Simulation summary

Task: estimate the DFT-PBEsol result for rhombohedral SnZr₂Hf₂O₁₀ in R3̄m.
Answer: density 8.383 g/cm³, ⟨d_NN⟩ 2.185 Å, lattice parameter a 3.559 Å, c lattice constant 44.32 Å and average Sn-site bond length (8 nearest neighbors) 2.201 Å

Q: What does DFT-r2SCAN give for orthorhombic Al₅InAs₆ in Pmm2?
A: The static dielectric constant is 10.9.

Task: estimate the GW (G0W0@PBE) result for trigonal Al₃YN₄ in P3m1 (same cell size and shape as InAl₃N₄).
Answer: theoretical bandgap 3.39 eV

Q: What does DFT-PBEsol give for trigonal HfTi₂CN₂ in P3m1?
A: The volume is 10.3 Å^3/atom.

Task: estimate the rev-vdW-DF2 result for Pb5SeTe4 in I4/mmm.
Answer: volume 35.0 Å^3/atom

Q: What does Stillinger-Weber (force field) give for trigonal Zn₄TeSSe₂ in P3m1 (under biaxial strain of +1% in the (0001) plane)?
A: The volume is 24.0 Å^3/atom.

Q: What does DFT-r2SCAN give for trigonal Nb₂TaHfN₄ in P3m1 (P3m1 chemical order, 20% hetero-pairs)?
A: The volume is 10.9 Å^3/atom.

Experiment gives unstrained Na2MoO4 (α, Fd-3m) a static permittivity of 4.1 (ceramic, at 13.394 GHz, sintered at 660 °C).
Task: estimate the DFT-PBE result for cubic disodium molybdate (under biaxial strain of -1.5% in the (111) plane).
Answer: static dielectric constant 6.4

Q: What does DFT-PBEsol give for tetragonal RuCoGeSi in P4mm?
A: The density of states within about 0.2 eV of the Fermi energy is 0.708 states/eV per atom and the average Fermi velocity is 2.358 10⁵ m/s.

Q: What does DFT-r2SCAN give for a freestanding sheet of Ga₆Te₃Se₂S (ε = +6% along the shortest lattice translation, zero transverse strain) (remark: doubtful)?
A: The electron affinity χ is 4.54 eV.

Q: What does DFT-PBEsol give for monoclinic Sn₂CaBaO₆ in Pm (remark: doubtful)?
A: The harmonic mean of the directional hole effective masses is 1.120 m0.

Q: What does rev-vdW-DF2 give for WMoTe4 in P-6m2?
A: The m_e* is 0.46 m0.

Task: estimate the revPBE+U result for orthorhombic Zn₅Pd₅EuK in Cmm2.
Answer: net magnetic moment μ 0.60 Bohr magnetons per atom

Q: What does DFT-r2SCAN give for trigonal ZrSiC₂ in P3m1 (under biaxial strain of +2% in the (0001) plane) (remark: without LO-TO splitting)?
A: The highest Γ-point phonon frequency is 851 cm⁻¹.

Q: What does PET-OMat-S (machine-learned potential) give for trigonal VTaC in P3m1?
A: The formation energy per atom is -0.53 eV/atom.

Q: What does vdW-DF-cx give for Ni3Al4 in C2/m?
A: The theoretical bandgap is 0.00 eV.

Q: What does DFT-PBE give for ZrHg3 in Pm-3m?
A: The density of states within about 0.2 eV of the Fermi energy is 0.871 states/eV per atom and the average Fermi velocity is 3.745 10⁵ m/s.

Q: What does DFT-PBEsol give for TiSiO4 in Cmmm?
A: The harmonic mean of the directional hole effective masses is 1.791 m0, the G_VRH is 149.5 GPa, the aggregate Young's modulus Y (VRH) is 375.6 GPa, the ν_VRH is 0.256 and the polycrystalline longitudinal sound velocity is 10.35 km/s.

Q: What does PET-OMat-S (machine-learned potential) give for tetragonal Ga₄Ni₉Mn₃ in P4/mmm (under biaxial strain of -0.8% in the (001) plane)?
A: The E(ε) − E(0) is 0.607 meV atom⁻¹ and the avg. in-plane stress (+ = tension) is -1.035 GPa.

Task: estimate the DFT-r2SCAN result for orthorhombic Al₆NiCu₂Ru₃ in Cmmm ([010] axis strained uniaxially by -1.2%).
Answer: volume 12.9 Å^3/atom

Task: estimate the EAM (force field) result for tetragonal CuPtTa₂ in P4/mmm (remark: doubtful: it relaxed to a cell whose proportions differ from the given one's by over 8%).
Answer: lowest zone-center optical phonon frequency (negative if imaginary) 96.38 cm⁻¹

Q: What does DFT-PBEsol give for rhombohedral ScLi₆K in R3̄m?
A: The density of states within about 0.2 eV of the Fermi energy is 0.949 states/eV per atom.

Task: estimate the DFT-r2SCAN result for orthorhombic Sn₂Si in Imma ([010] axis strained uniaxially by -0.5%).
Answer: maximum distance from Sn to its first-shell neighbors 2.786 Å and average Poisson strain 0.118 %

Q: What does DFT-PBE give for rhombohedral ZnHgS₂ in R3m?
A: The lattice parameter a is 4.029 Å, the c lattice constant is 19.99 Å, the density is 5.852 g/cm³, the ⟨d_NN⟩ is 2.417 Å, the shortest center-to-vertex distance in the Zn coordination polyhedron is 2.341 Å and the maximum distance from Zn to its first-shell neighbors is 2.429 Å.

Task: estimate the DFT-PBE result for monoclinic In₇P₅As₂ in C2 (C2 chemical order, 48% hetero-pairs).
Answer: m_e* 0.03 m0

Task: estimate the DFT-PBE result for monoclinic Ni₂PtCo in C2/m.
Answer: volume 12.3 Å^3/atom

Q: What does DFT-PBE give for Hf3ZrC4 in R-3m?
A: The volume is 12.7 Å^3/atom.

Q: What does DFT-r2SCAN give for LaTiAl2O6 in I-42m (at 1.5 GPa)?
A: The volume is 10.0 Å^3/atom.

Task: estimate the DFT-PBE result for tetragonal Ni₃Co₄Mn in P4̄m2.
Answer: lattice parameter a 3.554 Å, c lattice constant 7.050 Å, density 8.705 g/cm³, ⟨d_NN⟩ 2.478 Å, shortest center-to-vertex distance in the Mn coordination polyhedron 2.513 Å and maximum distance from Mn to its first-shell neighbors 2.542 Å

Task: estimate the rigid-ion Morse (force field) result for ZrTiO4 in Cmmm (-1.5% uniaxial strain along [001]).
Answer: E(ε) − E(0) 2.844 meV atom⁻¹ and σ (uniaxial, tension positive) -5.243 GPa

Task: estimate the optB86b-vdW result for tetragonal ZrMgLi₂O₄ in I4̄m2 (+1.6% [001] uniaxial strain, lateral dimensions fixed).
Answer: E(ε) − E(0) 0.628 meV atom⁻¹ and σ (uniaxial, tension positive) 1.851 GPa

Task: estimate the DFT-PBEsol result for AuBe5-type ZrNi5 in F-43m.
Answer: density of states within about 0.2 eV of the Fermi energy 1.145 states/eV per atom, degree of spin polarisation around E_F -13.50 % and maximum local spin moment 0.172 Bohr magnetons